Task: estimate the r²SCAN+rVV10 result for one Hf atom on suspended single-layer 1H-MoS2 with a vacancy cluster of one Mo plus its six nearest-neighbour S atoms (TS for passing through the sheet).
Answer: atom–sheet distance, measured from the sheet's mid-plane 0.00 Å, Bader partial charge of hafnium 1.25 e, minimum Hf–Mo distance 2.91 Å and E_def of the sheet 0.26 eV

Q: What does r²SCAN+rVV10 give for Re (single atom) / free-standing pristine 1L 1H-WS2 (at its adsorption site) (remark: this method missed its lab check)?
A: The atom–sheet distance, measured from the sheet's mid-plane is 2.81 Å.

Q: What does r²SCAN+rVV10 give for one V atom on free-standing graphene with a single C vacancy whose 3 rim atoms are replaced by N (where it lands) (remark: this method missed its lab check)?
A: The atom–sheet distance, measured from the sheet's mid-plane is 1.28 Å.

Task: estimate the r²SCAN+rVV10 result for one K atom on free-standing monolayer 1T-SnS2 with two S vacancies, one in each face and as close as they can be (where it lands) (remark: this method missed its lab check).
Answer: atom–sheet distance, measured from the sheet's mid-plane 3.29 Å

Task: estimate the r²SCAN+rVV10 result for one In atom on free-standing graphene with a four-atom hole (one C and its three neighbours) whose 6 rim atoms each carry one H (where it lands) (remark: this method missed its lab check).
Answer: atom–sheet distance, measured from the sheet's mid-plane 2.03 Å

Q: What does r²SCAN+rVV10 give for single Re atom on freestanding monolayer h-BN with a tetravacancy (one B and its three nearest neighbours missing) (TS for passing through the sheet) (remark: the path didn't fully converge)?
A: The atom–sheet distance, measured from the sheet's mid-plane is 0.02 Å, the Bader partial charge of rhenium is 0.37 e, the site-projected moment of Re (Hirshfeld scheme) is 2.75 μB, the total spin moment M_tot is 3 μB, the minimum Re–B distance is 2.41 Å and the E_def of the sheet is 4.21 eV.

Q: What does r²SCAN+rVV10 give for free-standing monolayer h-BN with a four-atom hole (one N and its three neighbours) whose 6 rim atoms are O-substituted, plus one adsorbed Cr atom (TS for passing through the sheet)?
A: The atom–sheet distance, measured from the sheet's mid-plane is 0.00 Å, the Bader partial charge of chromium is 0.63 e, the site-projected moment of Cr (Hirshfeld scheme) is 5.01 μB, the total spin moment M_tot is 6 μB, the minimum Cr–O distance is 2.55 Å and the minimum Cr–B distance is 2.95 Å.

Task: estimate the r²SCAN+rVV10 result for a single N atom on a pristine freestanding h-BN monolayer (at the saddle point for passage through the sheet) (remark: bonds of the sheet break open; changing places with one of the sheet's atoms may be far easier; changing places with one of the sheet's atoms is probably far easier).
Answer: distance along the surface normal from the sheet mid-plane 0.98 Å, AIM atomic charge q(N) -1.14 e, magnetic moment in the PAW sphere of N 0.31 μB, shortest distance from the guest N to the sheet's N 1.36 Å, d_min(guest N–sheet B) 1.44 Å and maximal single-atom displacement in the host sheet 1.68 Å